Compound, Space group, System, Functional, Remark, Result, measured
cubic NiPd6Sn, Fm-3m, -, PBEsol, -, max. atomic moment 0.68 μB; saturation magnetisation μ_0M_s 0.11 T; Fermi-level spin polarization magnitude 33 %; ferromagnetic stabilization energy relative to the lowest competing magnetic order 15 meV per magnetic atom, -
hexagonal Zn3O2(CO3), P63/mmc, -, r²SCAN+rVV10, -, magnetic moment per atom 0.00 Bohr magnetons per atom, -
cubic Ti3MoN4, Pm-3m, -, r²SCAN, -, magnetic moment per atom 0.00 Bohr magnetons per atom, -
cubic Na3FeN2, Ia-3, -, r²SCAN, -, atomic volume 12.7 Å³ per atom, -
tetragonal Mn2VS4, I4/mmm, -, r²SCAN+rVV10, -, magnetic moment per atom 0.00 Bohr magnetons per atom, -
orthorhombic CaZn3S4, Pmn21, -, r²SCAN, -, atomic volume 20.5 Å³ per atom, -
trigonal Zn5O4, P3m1, -, r²SCAN, -, magnetic moment per atom 0.00 Bohr magnetons per atom, -
hexagonal Fe9B, P63/mmc, -, r²SCAN, -, E_form 0.02 eV/atom, -
cubic Cs2KFeF6, Fm-3m, -, r²SCAN+U, the magnetic order is undecided, magnetic moment per atom 0.50 Bohr magnetons per atom, -
Ba5TeS4, P63/mmc, -, r²SCAN+rVV10, -, atomic volume 34.7 Å³ per atom, -
monoclinic Mg3Fe9O16, P2, -, r²SCAN+U, -, crystallographic density D_x 4.67 g/cc; energy above the convex hull of competing phases -1 meV per atom, -
Hf2Co3Al, P-3m1, -, r²SCAN, -, magnetic moment per atom 0.33 Bohr magnetons per atom, -
monoclinic Sc3InSe6, C2/c, -, r²SCAN+rVV10, -, crystallographic density D_x 4.96 g/cc; energy above the convex hull of competing phases 12 meV per atom; cohesive energy per atom 4.79 eV/atom, -
Al6B, Cmcm, -, r²SCAN, -, crystallographic density D_x 2.80 g/cc; energy above the convex hull of competing phases 59 meV per atom; cohesive energy per atom 3.92 eV/atom; density of states at the Fermi level 0.33 per eV per atom, -
tetragonal HfTe, P4/nmm, -, "the learned potential PET-MAD, at its own relaxed structure and not DFT's", -, "volume after relaxation with a machine learning potential 25.91 Å³ per atom; E_f (MLIP energies, MLIP-relaxed geometries) -0.854 eV/atom; MLIP energy above competing phases (MLIP-relaxed structures) -40 meV per atom", -
orthorhombic MnCoB4, Pmn21, -, r²SCAN, -, elastic shear modulus 239 GPa; Young's modulus 573 GPa, -
tetragonal CaLa2Fe3Ru3Si6, I-4m2, "double counting: fixed, bands: r2scan, kelvin: 600", r²SCAN+DMFT at 600 K with a fixed double counting, -, "proportion of states on the magnetic ions at the poorer edge of the DMFT band gap, defined as 0 if the gap is absent or set by a broad band 0.00 %", -
trigonal MgW2CoP4, P-3m1, -, r²SCAN+rVV10, -, E_form -0.53 eV/atom, -
hexagonal Cu5InSe4, P63/mmc, -, r²SCAN+rVV10, -, crystallographic density D_x 6.39 g/cc; energy above the convex hull of competing phases 104 meV per atom; cohesive energy per atom 3.61 eV/atom; density of states at the Fermi level 0.13 per eV per atom, -
monoclinic Zn2ZrGeN4, Pm, -, r²SCAN, -, E_form -0.69 eV/atom, -
trigonal Cu2Se3, P-3m1, -, r²SCAN+rVV10, -, magnetic moment per atom 0.00 Bohr magnetons per atom, -
tetragonal ordered Mg0.5Zn0.5Te, I-42d, "light: 450, lifetime: 1, gap: HSE06, bands: semilocal", AMSET (on r²SCAN's bands), -, electron mobility (μ_e) of the cell's absorber 318.7 cm2/V·s; hole mobility in the cell 36.6 cm2/V·s, -
tetragonal neodymium oxide (Nd2O3), I4/mmm, -, r²SCAN, 4f levels left out, calculated E_gap 3.15 eV, Nd2O3 (P-3m1): band gap 4.8 eV
InAl3O6, C2/c, -, r²SCAN, -, crystallographic density D_x 4.63 g/cc; energy above the convex hull of competing phases 36 meV per atom; cohesive energy per atom 5.93 eV/atom, -
tetragonal CaCoSi, P4/nmm, -, r²SCAN, -, magnetic moment per atom 0.00 Bohr magnetons per atom, -
tetragonal TiNb3Fe4Al16, P4/mmm, -, r²SCAN, the magnetic order is undecided, magnetic moment per atom 0.35 Bohr magnetons per atom, -
monoclinic Hf3O5, C2/m, -, r²SCAN, -, crystallographic density D_x 9.60 g/cc; energy above the convex hull of competing phases 268 meV per atom; cohesive energy per atom 7.46 eV/atom; density of states at the Fermi level 0.18 per eV per atom, -
cubic Nb3Mn2FeC, Fd-3m, -, r²SCAN, -, elastic shear modulus 116 GPa; Young's modulus 285 GPa, -
BiFeO4, P2/c, start: r²SCAN, DFT (r²SCAN), -, E_g (r2SCAN starting point of G0W0) 0.13 eV, -
tetragonal Ba2Sr2MnFeTaWO12 (112) surface, P-4, -, r²SCAN, -, surface energy γ 1.07 J/m^2, -
Cu2WO6, Pbcn, -, r²SCAN, -, max. atomic moment 0.98 μB; saturation magnetisation μ_0M_s 0.00 T; ferromagnetic stabilization energy relative to the lowest competing magnetic order -70 meV per magnetic atom, -
orthorhombic ScAl2N3, Pmn21, -, r²SCAN, -, atomic volume 10.8 Å³ per atom, -